Computed values

Formula  Symmetry  Case  Functional  DOS within ~0.2 eV of EF [states/eV per atom]
La5P4As  -  (001) film, about 11 Å thick ({110} on the underlying cubic axes)  DFT-HSE06  0.194
(010) NiSbAs surface  Pmn21  thickness t = 9.8 Å  WC  0.326